Calculated properties

Formula	Symmetry	Case	Functional	Remark	Result
GaN (P63mc) with Bi on 2.78% of the N sites (1.2×10²¹ cm⁻³)	-	periodic array of neutral dopants, at the undoped r2SCAN lattice, no spin-orbit coupling	HSE06 on r2SCAN geometries	not checked against measurements	shift of the valence band edge on doping (aligned at the host's cores) -0.152 eV; spectral weight kept by the valence band edge 80 %; share of the valence band edge on Bi 0.9 %; shift of the conduction band edge on doping (aligned at the host's cores) 0.003 eV; spectral weight kept by the conduction band edge 92 %; share of the conduction band edge on Bi 0.9 %
cation-codoped polar orthorhombic ZrO₂ containing La (6.25% of cation sites) and Nb (6.25% of cation sites)	-	epitaxial constraint: polar phase (001), biaxial strain +2%, orientation of lowest energy for this phase, 1 SQS, Zr₂₈La₂Nb₂O₆₄	PBEsol	not checked against measurements	shortest edge of the pseudocubic cell 5.024 Å; middle edge of the pseudocubic cell 5.188 Å; longest edge of the pseudocubic cell 5.383 Å
bare Si₀.₅Ge₀.₅(100) in the p(2×2) buckled-dimer reconstruction	-	N atom (in C9H17HfN2; bonded to 2 C and Hf; one of 2 alike) of reacted HfCp(NMe2)3 (split into C9H17HfN2 (on Ge) and C2H6N (on Si)), surface concentration Γ = 0.82 nm⁻²	r2SCAN ΔSCF on r2SCAN+rVV10 geometries	its lab check passed, but had no case like this; one random arrangement of the alloy; other products may be lower	core-level N 1s binding energy (from the vacuum level of the adsorbate-free surface, calibrated to one measured line) 403.12 eV
Al on Hf's site in a stack of amorphous HfO2 between Ru(0001) electrodes	-	5.5 Å from the electrode's outer plane at interface 1, in the amorphous HfO2, at a site bonded to 8 O, 10.5×10¹³ per cm²	LAK	one site in one model	charge state at the electrode's Fermi level -1 e; number of Bader electrons that the electrode gains from the defect -0.42; Bader charge of the Al atom 2.60 e
MoCl₄ adsorbed on (112)-oriented, Si-terminated tetragonal MoSi₂ after prior adsorption of 8.1 Cl atoms/nm²	-	supercell area of 1.24 nm²	rev-vdW-DF2	the surface itself rearranges; the layer has a lower arrangement that the search missed; may include a further rebuilding of the surface	net Bader charge on the adsorbate 0.05 e; work function change on adsorption -0.17 eV; highest harmonic wavenumber of the adsorbate 423 cm-1
Li-doped rocksalt Zn₀.₆₇Mg₀.₃₃O with 8.33% cation substitution and charge-compensating vacancies on 4.17% of the oxygen sites	-	fully relaxed, single Zn₂₈Mg₁₆Li₄O₄₆ SQS	r2SCAN+rVV10	-	effective coordination number of Zn 5.5; mean bond length of Zn 2.095 Å; effective coordination number of Mg 5.9; mean bond length of Mg 2.101 Å; effective coordination number of Li 5.2; mean bond length of Li 2.105 Å
amorphous 3:2:1 indium-gallium-zinc oxide	-	O atom (bonded to 2 In and 1 Ga at 1.90 to 2.13 Å), defect-free, melt-quenched sample 5	HSE06 on r2SCAN geometries	such values missed their lab check; a learned potential made the glass	quadrupole coupling C_Q of ¹⁷O 5.31 MHz
reaction Ti(CH3CH(CH2)O)(CH3CH(CH3)O)3* → Ti(CH3CH(CH3)O)3* + CH3CH(CH2)O* on Si/Ti-terminated C54-TiSi2(131) (axes a < b < c)	-	-	optB88-vdW//rev-vdW-DF2	this method puts whole depositions too far uphill	reaction energy (each species adsorbed separately) -1.38 eV
nitrogen on the oxygen site near the interface of SiO₂ on polar-face GaN	-	N-face (0001̄) GaN/a-SiO₂ interface 2, site 1.2 Å into the SiO₂, bonded to 2 Si	HSE06	one site in one model; shallow levels aren't counted; includes a wider rearrangement of the stack	stable charge with the Fermi level at the VBM of GaN 2 e; stable charge with the Fermi level at the CBM of GaN -1 e
CSi	#186	Si-site Nb impurity at the basal 90° Shockley partial dislocation with C core, 4H polytype, Burgers vector 1/3⟨1-100⟩, line along ⟨11-20⟩, glide plane (0001), core structure: glide set, with the single-period reconstruction, one defect per 12.3 Å of line	HSE06 on r2SCAN geometries	the same calculation in r2SCAN missed its lab check in Si	binding energy to the dislocation (positive if they attract, Fermi level 0.51 eV above the valence band) 1.48 eV; binding energy to the dislocation (positive if they attract, Fermi level 2.61 eV above the valence band) 3.02 eV
cubic O₃Y₂	-	Si_Y-Ge_Y, Y site (6 × O, 2.25–2.33 Å), q = -2	r2SCAN	-	Bader charge of O (one atom 1.5 Å from the defect's centre) -1.57 e; Bader charge of O (one atom 2.0 Å from the defect's centre) -1.61 e; Bader charge of O (one atom 2.1 Å from the defect's centre) -1.60 e; Bader charge of O (mean over 2 atoms 3.1 Å from the defect's centre) -1.42 e; Bader charge of Y (mean over 2 atoms 3.2 Å from the defect's centre) 2.17 e; Bader charge of O (one atom 3.4 Å from the defect's centre) -1.43 e
amorphous 1:3:6 indium-gallium-zinc oxide	-	H atom (of a hydroxyl; nearest O at 0.988 and 1.68 Å; its O has Zn at 1.94 Å (which has 5 O), In at 2.19 Å (4 O), Ga at 2.32 Å (5 O)) at interstitial H (charge -1; as a hydroxyl; nearest metals Zn at 2.4 Å, Zn at 2.4 Å, Ga at 2.6 Å, In at 2.7 Å and Ga at 3.0 Å)	HSE06 on r2SCAN geometries	such values missed their lab check, which had only other elements; a learned potential made the glass; metals trap two of the electrons, and in HSE06 such forms are almost never as stable as charge +1; includes a lasting rearrangement of the glass	quadrupole coupling C_Q of ²H 0.216 MHz; field-gradient asymmetry η 0.04
amorphous SiO₂ with a surface OH concentration of 4.1 × 10¹⁴ cm⁻²	-	etch step (*O)3SiF + Cl2(g) → (*O)2SiClF + *OCl (Cl2 breaking the Si-O back bond), cleavage of the 1.63 Å bond of the Si initially coordinated by F at 1.59 Å and O at 1.60, 1.63 and 1.63 Å, cell area 1.45 nm²	r2SCAN+rVV10	this method missed its lab check on barriers; a lower path may exist; a spin crossing wasn't calculated; its electronic state is in doubt; one patch of a glass that a learned potential made; one site of one small amorphous model; the reference surface relaxed to a lower form; the surface is metastable, as it has a lower form	activation barrier (from the adsorbed state) 3.05 eV; transition-state energy (relative to the separated reactants) 2.60 eV; reverse barrier 2.23 eV; overall barrier (largest rise from any state to a later one) 3.05 eV
vitreous La₂Hf₂O₇	-	reaction La-O + HF → La-F + H-O of one molecule with one La-O bond, single 2.39 Å bond chosen for low ETS, 8 O around the attacked La, 1 Hf and 2 La around the leaving O, whose other bonds make 100° and 115° with this one	PBE0-D3(BJ) on r2SCAN+rVV10 geometries	the same calculation in r2SCAN+rVV10 missed its lab check on reaction energies; a learned potential made the glass; other bonds change too; the search is unsure in glasses with a metal; the molecule falls apart with no barrier; the attacked bond doesn't fully break; the energy may include a settling of the glass	reaction energy (from the free gas and the empty glass, negative if favourable) -1.32 eV
interfacial In dangling bond backed by two P and one O, with Cl added, in Al₂O₃ on In-terminated InP(001)	-	d = 0.4 Å into InP, measured from interface 1 (Al₂O₃ on the upper, cation-terminated (001) face of InP)	HISS	one site in one model; the site was built around H, so may be tight; a lower structure may be missing; the passivant also bonds to other atoms; not checked against measurements	binding energy (positive if bound) relative to a free Cl atom (charge 0 before and after) 3.98 eV; binding energy (positive if bound) relative to a free Cl atom (Fermi level at the CBM of InP) 3.98 eV
corundum (Al₂O₃)	-	Si_Al-Cl_O, charge +1, spin 1/2, about C1 symmetry, nucleus: Al with 5 O at 1.78 to 2.01 Å and 1 Cl at 2.12 Å, 4.1 Å from the atom with the most spin	HSE06	this charge is never the stable one; the isotropic part lacks core polarization	principal ²⁷Al hyperfine value (smallest in size) 18.5 MHz; principal ²⁷Al hyperfine value (middle in size) 18.8 MHz; principal ²⁷Al hyperfine value (largest in size) 23.2 MHz
baddeleyite-type HfO₂	-	Si_Hf-In_Hf, charge 0, spin 1/2, about C1 symmetry, nucleus: Hf with 7 O at 2.03 to 2.25 Å, 2.22 Å from the atom with the most spin	DD-PBE0 on HSE06 geometries	a lower, rearranged state exists; the isotropic part lacks core polarization	isotropic ¹⁷⁷Hf hyperfine coupling a -21.1 MHz; axial ¹⁷⁷Hf hyperfine coupling b (A∥ = a + 2b) 0.66 MHz
reaction HfCp2Cl2(g) + SiHCl3(g) + 7 H2(g) → HfSi(s) + 5 C2H4(g) + 5 HCl(g)	-	-	optB88-vdW//rev-vdW-DF2	this method missed its lab check, putting depositions too far uphill	electronic reaction energy 5.94 eV; reaction free energy with each gas at 1 bar (200 °C) 4.98 eV; reaction free energy with each gas at 1 bar (300 °C) 4.65 eV; reaction free energy with each gas at 1 bar (400 °C) 4.35 eV
isolated Bi adatom on Os(0001)	-	-	r2SCAN+rVV10	this method missed its lab check on barriers	hopping diffusion barrier in the easiest direction 0.165 eV
Al₂AsSb	#115	Crᵢ defect, alloy with ordered site occupancies	HSE06	a lower state may be missing; a charge may not be stable; a further charge may be stable; this method missed its lab check	highest stable charge 2 e
h-BN	P63/mmc	Be on B's site next to a vacancy of N, at the measured lattice, charge +1, spin 1/2, about Cs symmetry, nucleus: B with 3 N at 1.42 to 1.45 Å, 2.53 Å from the atom with the most spin	HSE06	this charge is never the stable one	quadrupole coupling eQVzz/h of ¹¹B 3.68 MHz; field-gradient asymmetry η 0.27; net spin on the atom (in its Voronoi cell) 0.006 electrons; net s spin on the atom (in its PAW sphere) 0.005 electrons; net p spin on the atom (in its PAW sphere) 0.003 electrons
hexagonal La₂O₃	-	Ge_La defect, spin-polarized, total moment 0 μB at charge state +1 and 1 μB at charge state 0	DD-r2SCAN	one charge is never the lowest (negative U); from an extrapolated curve; such values missed their lab check	relaxation energy (charge 0, from the geometry of charge +1) 1.70 eV; Huang Rhys factor (charge 0, from the geometry of charge +1) 49
reaction Ru(C2H5)Cp(CO)2* → Ru(C2H5)(CO)2* + (Cp)* on Ru(0001) precovered with 5.0 C2H5 per nm²	-	supercell area of 1.59 nm²	harmonic transition-state theory on r2SCAN+rVV10//rev-vdW-DF2	the same calculation in rev-vdW-DF2 missed its lab check on clean surfaces' barriers; the layer rearranges into a higher form than its reference, and a lower one may exist; the search may have missed a lower arrangement of the layer; only an estimate, as no saddle converged; may be too fast, as any rise to the separated fragments isn't counted	log10 of the forward rate constant in s⁻¹ (200 °C) -5.5; log10 of the forward rate constant in s⁻¹ (300 °C) -1.7; log10 of the forward rate constant in s⁻¹ (400 °C) 1.0; log10 of the reaction probability per collision from the gas (300 °C, if the layer doesn't block it) -9.0
interstitial H near the interface of orthorhombic Hf0.5Zr0.5O2(100) on amorphous Al2O3	-	2.1 Å into the amorphous Al2O3 from interface 2, bonded to 1 O at charge +1, bonded to 1 Al at charge -1	HSE06	one site in one model; this method missed its lab check	transition level above valence band of orthorhombic Hf0.5Zr0.5O2 (+1/-1) 3.95 eV; transition level below conduction band of orthorhombic Hf0.5Zr0.5O2 (+1/-1) 1.62 eV; transition level above valence band of amorphous Al2O3 (+1/-1) 3.55 eV; transition level below conduction band of amorphous Al2O3 (+1/-1) 1.89 eV
alpha-GeSe	Pnma	Bi on Se's site	DD-RSH-CAM	-	distance from the Bi atom to its nearest neighbour, Ge (charge +1) 2.77 Å; displacement of the Bi atom from the lattice site (charge +1) 0.41 Å; distance from the Bi atom to its nearest neighbour, Ge (charge 0) 2.76 Å; displacement of the Bi atom from the lattice site (charge 0) 0.12 Å; distance from the Bi atom to its nearest neighbour, Ge (charge -1) 2.75 Å; displacement of the Bi atom from the lattice site (charge -1) 0.19 Å
N₂ interstitial in melt-quenched amorphous InGaZnO₄ (quench rate: 270 K/ps)	-	mean of void-adjacent sites	HISS + transition-state theory with r2SCAN prefactors	a learned potential made the glass; not checked against measurements; a lower hop is often missed; one hop doesn't show how mobile it is	log10 of the lowest-barrier hop's rate per second (charge 0, N2 moves to another place, at 100 °C) -14.8; log10 of the lowest-barrier hop's rate per second (charge 0, N2 moves to another place, at 250 °C) -7.1; log10 of the lowest-barrier hop's rate per second (charge 0, N2 moves to another place, at 400 °C) -2.8
(0001) surface of β-Si₃N₄ bearing 6.0 Si-H and 6.0 NH per nm²	-	one impact of a neutral 25 eV Ar atom, normally incident, aimed 0.10 Å from H at height 0.6 Å and 0.53 Å from N at depth 0.2 Å, substrate temperature 0 K, depths relative to the highest substrate atom, negative above it	r2SCAN molecular dynamics	one trajectory, not a mean	kinetic energy of the slab (at 42.2 fs) 6.67 eV; kinetic energy of the slab (at 63.5 fs) 6.47 eV; kinetic energy of the slab (at 101.6 fs) 6.97 eV; kinetic energy of the slab (at 130.4 fs) 7.88 eV; kinetic energy of the slab (at 143.7 fs) 7.65 eV; kinetic energy of the slab (at 170.3 fs) 6.22 eV
monoclinic Ga₂O₃	-	Si_Ga-Ca_Ga, charge +1, spin 1/2, on the Ga site with 4 O at a mean 1.84 Å and the Ga site with 6 O at a mean 2.00 Å, about C1 symmetry, nucleus: O with 3 Ga at 1.86 to 1.97 Å, 2.71 Å from the atom with the most spin	r2SCAN on HSE06 geometries	-	quadrupole coupling eQVzz/h of ¹⁷O 6.35 MHz; net spin on the atom (in its Voronoi cell) 0.069 electrons
B on Si's site with added H near the interface of HfO2/SiO2 on Si0.75Ge0.25(001) strained to Si	-	7.3 Å into the Si0.75Ge0.25 from interface 1, the upper (001) face of Si0.75Ge0.25 against SiO2	HSE06	one site in one model; one charge is only metastable; this method missed its lab check	transition level above valence band of Si0.75Ge0.25 (0/-1) 1.17 eV
Ga atom occupying an Zr site in amorphous Zr₄₁Si₁₁N₄₈	-	mean of the per-site values	RPBE on r2SCAN geometries	not checked against measurements; a learned potential made the glass	substitution energy (against bulk Ga and bulk Zr) 3.10 eV
a single Zn adatom on bare InAs(110)	-	-	rev-vdW-DF2	the same calculation in r2SCAN+rVV10 missed its lab check on metal adatoms	adsorption energy from the free atom (negative if bound) -0.659 eV
amorphous Ga-Zn-O with Ga:Zn = 5:1	-	Ga atom (bonded to 5 O; 3.37 Å from the defect) at interstitial H (charge -1; as a hydroxyl; nearest metals Ga at 2.4 Å, Ga at 2.6 Å, Ga at 2.7 Å, Zn at 3.0 Å and Ga at 3.2 Å)	HSE06 on r2SCAN geometries	such values missed their lab check; a learned potential made the glass; metals trap two of the electrons	quadrupole coupling C_Q of ⁷¹Ga 17.2 MHz